Simulation summary

HSE06 ΔSCF on r²SCAN geometries run on amorphous mixed oxide of indium, gallium and zinc in the atomic proportions 1:2:1, O atom (of a hydroxyl; neighbours In at 2.15 Å (which has 6 O), In at 2.36 Å (6 O), In at 2.47 Å (6 O); H at 0.972 Å; 0.97 Å from the defect) at interstitial H (charge -1; as a hydroxyl; nearest metals In at 2.7 Å, In at 2.9 Å, Ga at 3.1 Å, Ga at 3.2 Å and In at 3.2 Å) (remark: a learned potential made the glass; metals trap two of the electrons, and in HSE06 such forms are almost never as stable as charge +1; includes a lasting rearrangement of the glass; without the cell's charged background, about 0.2 eV higher per unit of positive charge) finished: core-level O 1s binding-energy shift (relative to its element's mean in the defect-free film) = 1.07 eV
HSE06 ΔSCF run on Al₂O₃/Si(001) interface, O atom (bonded to 3 Al at 1.76 to 1.99 Å; 2.4 Å from the defect's centre; 5.1 Å into the amorphous Al2O3 from the interface) at an O vacancy (charge 0; 6.7 Å into the amorphous Al2O3 from the interface) in a stack (remark: atoms' shifts narrowly missed their lab check; one small model of the interface; includes a wider rearrangement of the stack) finished: core-level O 1s binding-energy shift (relative to the same atom without the defect) = 0.06 eV
HSE06 ΔSCF on r²SCAN geometries run on amorphous gallium zinc oxide with an atomic Ga:Zn ratio of 1:2, O atom (neighbours Zn at 1.81 Å (which has 3 O), Ga at 1.86 Å (4 O), Zn at 1.99 Å (4 O); 2.44 Å from the defect) at an O vacancy (charge +2; the missing O was bonded to 1 Ga and 3 Zn; nearest metals Ga at 2.1 Å, Zn at 2.4 Å, Zn at 2.4 Å, Zn at 2.6 Å and Zn at 3.3 Å) (remark: not checked against measurements; a learned potential made the glass; includes a lasting rearrangement of the glass; without the cell's charged background, about 0.2 eV higher per unit of positive charge) finished: core-level O 1s binding-energy shift (relative to its element's mean in the defect-free film) = -0.43 eV
LAK ΔSCF on r²SCAN geometries run on amorphous mixed oxide of indium, gallium and zinc in the atomic proportions 1:1:2, O atom (neighbours Ga at 1.77 Å (which has 4 O), Zn at 1.92 Å (3 O), Zn at 2.01 Å (3 O); 2.58 Å from the defect) at interstitial H (charge -1; as H on metal; nearest metals Zn at 1.7 Å, Zn at 1.8 Å, Zn at 2.8 Å, Zn at 3.0 Å and In at 3.0 Å) (remark: not checked against measurements; a learned potential made the glass; usually not the lowest form at this charge; without the cell's charged background, about 0.2 eV higher per unit of positive charge) finished: core-level O 1s binding-energy shift (relative to its element's mean in the defect-free film) = -0.91 eV
r²SCAN ΔSCF on r²SCAN+rVV10 geometries run on Si0.5Ge0.5(100), with OH on each dimer's Si and H on its Ge, on alternate sides of the row, O atom (in C5H2F6O2; bonded to H and C; donating an H bond to O) of reacted hexafluoroacetylacetone (enol) (inserted into a surface Ge-Si bond), coverage 0.82 per nm² (remark: not checked against measurements; one random arrangement of the alloy; other products may be lower) finished: core-level O 1s binding-energy shift (relative to O bonded to H and C in gaseous Hhfac) = -2.61 eV, initial-state part of the O 1s shift (relative to O bonded to H and C in gaseous Hhfac) = -1.34 eV, final-state (screening) part of the O 1s shift (relative to O bonded to H and C in gaseous Hhfac) = -1.27 eV
HSE06 ΔSCF run on amorphous Al2O3 on amorphous InGaZnO4, O atom (bonded to 2 Zn at 1.97 to 2.05 Å and 2 In at 2.15 to 2.30 Å; 2.7 Å from the defect's centre; 6.9 Å into the amorphous InGaZnO4 from the interface) at an O vacancy with added F (charge +1; 6.0 Å into the amorphous InGaZnO4 from the interface) in a stack (remark: atoms' shifts narrowly missed their lab check; one small model of the interface; includes a wider rearrangement of the stack) finished: core-level O 1s binding-energy shift (relative to the same atom without the defect) = 0.50 eV
HSE06 ΔSCF on r²SCAN geometries run on a-InGaZnO₄ cooled at a rate of 3 × 10¹² K/s, O atom (neighbours Ga at 1.86 Å (which has 4 O), Ga at 1.86 Å (5 O), Zn at 1.93 Å (4 O)), defect-free, quenched sample 6 (remark: not checked against measurements; a learned potential made the glass) finished: core-level O 1s binding-energy shift (relative to its element's mean in the defect-free film) = 0.13 eV
r²SCAN ΔSCF on r²SCAN+rVV10 geometries run on non-crystalline HfO₂ carrying 6.7 fluorine atoms per nm² of surface, O atom (bonded to H and O, and to Hf of the surface; donating an H bond to F; one of 2 alike) of intact adsorbed H2O2, coverage 0.84 per nm² (remark: not checked against measurements; one small patch, and a learned potential made the glass; the surface is metastable, as it has a lower form; a bond of the surface opens; less sure, as electrons probably drifted into a level that the hole pulls down) finished: core-level O 1s binding-energy shift (relative to O bonded to H and O in gaseous H2O2) = -0.15 eV, final-state (screening) part of the O 1s shift (relative to O bonded to H and O in gaseous H2O2) = -2.33 eV
HSE06 ΔSCF on r²SCAN geometries run on amorphous-phase In₂O₃, O atom (of a hydroxyl; neighbours In at 2.11 Å (which has 6 O), In at 2.24 Å (6 O), In at 2.40 Å (5 O); H at 1.022 Å; 1.02 Å from the defect) at interstitial H (charge -1; as a hydroxyl; nearest metals In at 2.4 Å, In at 2.5 Å, In at 2.7 Å, In at 2.9 Å and In at 2.9 Å) (remark: a learned potential made the glass; it may ionize in a larger cell; metals trap two of the electrons, and in HSE06 such forms are almost never as stable as charge +1; includes a lasting rearrangement of the glass; without the cell's charged background, about 0.2 eV higher per unit of positive charge) finished: core-level O 1s binding-energy shift (relative to its element's mean in the defect-free film) = 1.05 eV
HSE06 ΔSCF on r²SCAN geometries run on amorphous indium gallium oxide with an atomic In:Ga ratio of 1:1, O atom (of a hydroxyl; neighbours Ga at 1.98 Å (which has 5 O), In at 2.03 Å (4 O); H at 0.990 Å; 0.99 Å from the defect) at interstitial H (charge +1; as a hydroxyl; nearest metals In at 2.4 Å, Ga at 2.4 Å, Ga at 2.5 Å, In at 2.6 Å and In at 3.8 Å) (remark: a learned potential made the glass; without the cell's charged background, about 0.2 eV higher per unit of positive charge) finished: core-level O 1s binding-energy shift (relative to its element's mean in the defect-free film) = 1.63 eV
r²SCAN ΔSCF on HSE06 geometries run on all-amorphous Al₂O₃-on-In₃GaZn₂O₈ stack, O atom (bonded to 1 H at 0.97 Å, 1 Al at 1.96 Å and 2 In at 2.19 to 2.46 Å; bonded to the added H; 0.5 Å into the amorphous Al2O3 from the interface) at interstitial H (charge +1; 1.2 Å into the amorphous Al2O3 from the interface) in a stack (remark: atoms' shifts narrowly missed their lab check; one small model of the interface; includes a wider rearrangement of the stack) finished: core-level O 1s binding-energy shift (relative to the mean line inside the amorphous Al2O3 without the defect) = 1.14 eV
HSE06 ΔSCF on r²SCAN geometries run on amorphous indium zinc oxide with an atomic In:Zn ratio of 2:1, O atom (of a hydroxyl; neighbours Zn at 1.98 Å (which has 4 O), Zn at 2.22 Å (5 O), In at 2.28 Å (6 O); H at 0.990 Å; 0.99 Å from the defect) at interstitial H (charge -1; as a hydroxyl; nearest metals Zn at 2.1 Å, Zn at 2.4 Å, In at 2.7 Å, In at 2.8 Å and In at 2.9 Å) (remark: a learned potential made the glass; it may ionize in a larger cell; metals trap two of the electrons, and in HSE06 such forms are almost never as stable as charge +1; without the cell's charged background, about 0.2 eV higher per unit of positive charge) finished: core-level O 1s binding-energy shift (relative to its element's mean in the defect-free film) = 1.03 eV
r²SCAN ΔSCF run on hexagonal lanthanum sesquioxide [P-3m1, #164], Hf_La–Oᵢ complex, charge -1, atom: O with 1 Hf at 2.03 Å and 3 La at 2.49 to 2.58 Å, 2.0 Å from the defect (remark: such values missed their lab check) finished: core-level O 1s binding-energy shift (relative to the same site in the perfect crystal) = 0.41 eV, core-level O 1s binding-energy shift (relative to the mean over O's sites in the perfect crystal) = 0.54 eV, initial-state part of the O 1s shift (relative to the same site in the perfect crystal) = 0.30 eV, final-state (screening) part of the O 1s shift (relative to the same site in the perfect crystal) = 0.11 eV
HSE06 ΔSCF on r²SCAN geometries run on amorphous-phase Ga₂O₃, O atom (neighbours Ga at 1.78 Å (which has 4 O), Ga at 1.81 Å (4 O); 3.04 Å from the defect) at an O vacancy with one H 2.5 Å away (charge -1; as H on metal; the missing O was bonded to 3 Ga; the metals nearest to the vacant site are Ga at 1.1 Å, Ga at 1.6 Å, Ga at 2.5 Å, Ga at 3.1 Å and Ga at 3.4 Å) (remark: not checked against measurements; a learned potential made the glass; metals trap two of the electrons; without the cell's charged background, about 0.2 eV higher per unit of positive charge) finished: core-level O 1s binding-energy shift (relative to its element's mean in the defect-free film) = -0.91 eV
LAK ΔSCF on r²SCAN geometries run on amorphous gallium zinc oxide with an atomic Ga:Zn ratio of 2:1, O atom (neighbours Ga at 1.84 Å (which has 4 O), Ga at 1.89 Å (3 O), Zn at 2.05 Å (4 O); 2.44 Å from the defect) at an O vacancy (charge 0; the missing O was bonded to 2 Ga and 1 Zn; nearest metals Ga at 1.4 Å, Ga at 1.7 Å, Zn at 2.1 Å, Ga at 3.5 Å and Ga at 3.8 Å) (remark: not checked against measurements; a learned potential made the glass) finished: core-level O 1s binding-energy shift (relative to its element's mean in the defect-free film) = -0.31 eV
LAK ΔSCF on r²SCAN geometries run on amorphous In-Ga oxide (In:Ga = 1:5), O atom (of those within 4 Å) whose 1s level changes most at interstitial H (charge -1) (remark: not checked against measurements; a learned potential made the glass; without the cell's charged background, about 0.2 eV higher per unit of positive charge; some sites include a lasting rearrangement of the glass; most sites probably have a lower form) finished: core-level O 1s binding-energy shift (relative to its element's mean in the defect-free film, mean over 32 sites) = -0.31 eV, core-level O 1s binding-energy shift (relative to its element's mean in the defect-free film, lowest of 32 sites) = -1.23 eV, core-level O 1s binding-energy shift (relative to its element's mean in the defect-free film, highest of 32 sites) = 0.55 eV, core-level O 1s binding-energy shift (relative to its element's mean in the defect-free film, mean over the 14 sites where it's bonded to 3 Ga) = -0.16 eV, core-level O 1s binding-energy shift (relative to its element's mean in the defect-free film, mean over the 3 sites where it's bonded to 2 In and 1 Ga) = -0.54 eV, core-level O 1s binding-energy shift (relative to its element's mean in the defect-free film, mean over the 8 sites where it's bonded to 1 In and 2 Ga) = -0.43 eV
HSE06 ΔSCF run on all-amorphous Hf₀.₅Zr₀.₅O₂-on-SiO₂ stack, O atom (bonded to 3 Hf at 2.04 to 2.14 Å; 2.1 Å from the defect's centre; 4.3 Å into the amorphous Hf0.5Zr0.5O2 from the interface) at interstitial H (charge +2; spin moment 1 μB; 5.0 Å into the amorphous Hf0.5Zr0.5O2 from the interface) in a stack (remark: atoms' shifts narrowly missed their lab check; one small model of the interface; the mean of any spin-split line) finished: core-level O 1s binding-energy shift (relative to the same atom without the defect) = 0.53 eV
HSE06 ΔSCF run on Si₄O₅N₂/Si(001) interface, O atom (bonded to 2 Si at 1.61 to 1.62 Å with an angle of 163°; 2.7 Å from the defect's centre; 0.6 Å into the amorphous Si4O5N2 from the interface) at a regular Si-Si bond with added O (charge 0; 0.9 Å into the Si from the interface) in a stack (remark: atoms' shifts narrowly missed their lab check; one small model of the interface) finished: core-level O 1s binding-energy shift (relative to the mean line inside the amorphous Si4O5N2 without the defect) = -0.74 eV
HSE06 ΔSCF on r²SCAN geometries run on wurtzite beryllium monoxide, point defect B_Be, charge -3, atom: O with 1 B at 1.38 Å and 2 Be at 1.53 to 1.57 Å, 1.4 Å from the defect (remark: such values missed their lab check) finished: core-level O 1s binding-energy shift (relative to the perfect crystal) = -2.75 eV
r²SCAN ΔSCF on HSE06 geometries run on m-phase HfO₂(001) on an amorphous SiO₂ layer, O atom (bonded to 1 H at 0.96 Å, 1 Si at 1.67 Å and 1 Hf at 2.43 Å; bonded to the added H; 1.0 Å into the amorphous SiO2 from the interface) at interstitial H (charge +1; 1.3 Å into the amorphous SiO2 from the interface) in a stack (remark: atoms' shifts narrowly missed their lab check; one small model of the interface) finished: core-level O 1s binding-energy shift (relative to the same atom without the defect) = 3.36 eV
HSE06 ΔSCF run on SiO₂/Si(110) interface, added O atom (bonded to 1 H at 0.96 Å and 1 Si at 1.63 Å with an angle of 113°; 1.9 Å into the amorphous SiO2 from the interface) at a Si dangling bond (backed by two O and one Si) with added OH (charge 0; 1.6 Å into the amorphous SiO2 from the interface) in a stack (remark: atoms' shifts narrowly missed their lab check; one small model of the interface) finished: core-level O 1s binding-energy shift (relative to the mean line inside the amorphous SiO2 without the defect) = -0.57 eV
LAK ΔSCF on r²SCAN geometries run on amorphous indium zinc oxide with an atomic In:Zn ratio of 5:1, O atom (of a hydroxyl; neighbours In at 2.28 Å (which has 6 O), In at 2.29 Å (6 O), In at 2.45 Å (6 O); H at 0.996 Å; 1.0 Å from the defect) at interstitial H (charge -1; as a hydroxyl; nearest metals In at 2.6 Å, In at 2.8 Å, In at 2.8 Å, In at 2.8 Å and In at 2.8 Å) (remark: a learned potential made the glass; it may ionize in a larger cell; metals trap two of the electrons, and in HSE06 such forms are almost never as stable as charge +1; includes a lasting rearrangement of the glass; without the cell's charged background, about 0.2 eV higher per unit of positive charge) finished: core-level O 1s binding-energy shift (relative to its element's mean in the defect-free film) = 1.30 eV
LAK ΔSCF on r²SCAN geometries run on amorphous mixed oxide of indium, gallium and zinc in the atomic proportions 2:1:3, O atom (neighbours Zn at 1.93 Å (which has 4 O), Zn at 2.01 Å (3 O), Ga at 2.02 Å (4 O), Zn at 2.02 Å (4 O); 2.64 Å from the defect) at an O vacancy (charge 0; the missing O was bonded to 2 In, 1 Ga and 1 Zn; nearest metals In at 1.7 Å, Zn at 1.9 Å, Ga at 2.1 Å, In at 2.7 Å and Zn at 3.7 Å) (remark: not checked against measurements; a learned potential made the glass) finished: core-level O 1s binding-energy shift (relative to its element's mean in the defect-free film) = -0.02 eV
r²SCAN ΔSCF on HSE06 geometries run on all-amorphous HfO₂-on-Al₂O₃ stack, O atom (bonded to 1 Al at 1.74 Å and 2 Hf at 2.07 to 2.12 Å; 2.3 Å from the defect's centre; 0.5 Å into the amorphous Al2O3 from the interface) at an O vacancy (charge 0; 1.9 Å into the amorphous Al2O3 from the interface) in a stack (remark: atoms' shifts narrowly missed their lab check; one small model of the interface) finished: core-level O 1s binding-energy shift (relative to the mean line inside the amorphous Al2O3 without the defect) = -0.22 eV
HSE06 ΔSCF on r²SCAN geometries run on amorphous mixed oxide of indium, gallium and zinc in the atomic proportions 1:4:1, O atom (of a hydroxyl; neighbours Ga at 1.91 Å (which has 4 O), Ga at 1.93 Å (5 O); H at 0.983 Å; 0.98 Å from the defect) at interstitial H (charge +1; as a hydroxyl; nearest metals Ga at 2.4 Å, Ga at 2.4 Å, Ga at 2.8 Å, Zn at 2.9 Å and Ga at 3.0 Å) (remark: a learned potential made the glass; without the cell's charged background, about 0.2 eV higher per unit of positive charge) finished: core-level O 1s binding-energy shift (relative to its element's mean in the defect-free film) = 1.86 eV
HSE06 ΔSCF on r²SCAN geometries run on HfZrO₄ (hafnium zirconate) [Pc, #7], Ga_Hf–La_Hf complex, polar orthorhombic phase, Hf and Zr in alternate (001) planes, charge -2, atom: O with 2 Zr at 2.02 to 2.21 Å and 1 Hf at 2.06 Å, 2.9 Å from the defect (remark: such values missed their lab check) finished: core-level O 1s binding-energy shift (relative to the same site in the perfect crystal) = -1.14 eV, core-level O 1s binding-energy shift (relative to the mean over O's sites in the perfect crystal) = -0.89 eV
r²SCAN ΔSCF run on α-quartz GeO2 [P3121], vacancy of O next to a vacancy of O, charge 0, atom: O with 2 Ge at 1.74 to 1.77 Å, 2.8 Å from the defect (remark: such values missed their lab check) finished: core-level O 1s binding-energy shift (relative to the perfect crystal) = -0.33 eV, initial-state part of the O 1s shift (relative to the perfect crystal) = -0.21 eV, final-state (screening) part of the O 1s shift (relative to the perfect crystal) = -0.12 eV
PBEsol ΔSCF on r²SCAN geometries run on Mo(110)/a-Al₂O₃/Mo(110) MIM structure with 6.2 added oxygen atoms per nm², O atom (bonded to 3 Al at 1.74 to 1.93 Å; 2.8 Å from the defect's centre; 3.1 Å into the amorphous Al2O3 from the electrode's outer plane) at H on O's site (1.0 Å outside the electrode's outer plane) in a stack (remark: atoms' shifts narrowly missed their lab check; one small model of the interface; the stack has a lower, rebuilt form; the shift's zero is unsure by a few tenths of an eV) finished: core-level O 1s binding-energy shift (relative to the mean line 3 to 5.5 Å from the metal in the amorphous Al2O3 without the defect) = -0.53 eV, initial-state part of the O 1s shift (relative to the mean line 3 to 5.5 Å from the metal in the amorphous Al2O3 without the defect) = -0.20 eV, final-state (screening) part of the O 1s shift (relative to the mean line 3 to 5.5 Å from the metal in the amorphous Al2O3 without the defect) = -0.33 eV
HSE06 ΔSCF on r²SCAN+rVV10 geometries run on hydroxylated monoclinic ZrO2(001), with 7.5 bridging OH per nm², O atom (in Cl2HHfO; bonded to H and Hf, and to Zr of the surface) of the adsorbed product of the step O-HfCl3* + H2O → O-HfCl2(OH)* + HCl (earlier: HfCl4 binds at O-H and loses Cl as HCl), coverage 0.93 per nm² (remark: not checked against measurements; the product may have lower forms) finished: core-level O 1s binding-energy shift (relative to O bonded to 2 H in gaseous H2O) = -2.85 eV
LAK ΔSCF on r²SCAN geometries run on amorphous indium zinc oxide with an atomic In:Zn ratio of 1:3, O atom (of those within 4 Å) whose 1s level changes most at an O vacancy (charge +2) (remark: not checked against measurements; a learned potential made the glass; without the cell's charged background, about 0.2 eV higher per unit of positive charge; some sites include a lasting rearrangement of the glass) finished: core-level O 1s binding-energy shift (relative to its element's mean in the defect-free film, mean over 34 sites) = 0.35 eV, core-level O 1s binding-energy shift (relative to its element's mean in the defect-free film, lowest of 34 sites) = -0.59 eV, core-level O 1s binding-energy shift (relative to its element's mean in the defect-free film, highest of 34 sites) = 1.20 eV, core-level O 1s binding-energy shift (relative to its element's mean in the defect-free film, mean over the 8 sites where it's bonded to 2 In and 2 Zn) = 0.32 eV, core-level O 1s binding-energy shift (relative to its element's mean in the defect-free film, mean over the 14 sites where it's bonded to 1 In and 3 Zn) = 0.46 eV, core-level O 1s binding-energy shift (relative to its element's mean in the defect-free film, mean over the 8 sites where it's bonded to 4 Zn) = 0.42 eV
r²SCAN ΔSCF on r²SCAN+rVV10 geometries run on clean (0001) surface of titanium, O atom (in C6H5CoO; bonded to C, and to 3 Ti of the surface) of the adsorbed product of the step CoCp(CO)2 → Co(C5H5)(CO)* + CO*, coverage 0.84 per nm² (remark: not checked against measurements; the product may have lower forms) finished: core-level O 1s binding-energy shift (relative to O bonded to C in gaseous CoCp(CO)2, after adding the adsorbate-free surface's work function) = -2.32 eV, initial-state part of the O 1s shift (relative to O bonded to C in gaseous CoCp(CO)2, after adding the adsorbate-free surface's work function) = 0.80 eV, final-state (screening) part of the O 1s shift (relative to O bonded to C in gaseous CoCp(CO)2, after adding the adsorbate-free surface's work function) = -3.12 eV
PBEsol ΔSCF on r²SCAN geometries run on zircon (ZrSiO₄), La_Zr–Hᵢ complex, charge 0, atom: O with 1 Si at 1.60 Å, 1 Zr at 2.17 Å and 1 La at 2.30 Å, 2.3 Å from the defect (remark: such values missed their lab check) finished: core-level O 1s binding-energy shift (relative to the perfect crystal) = -0.37 eV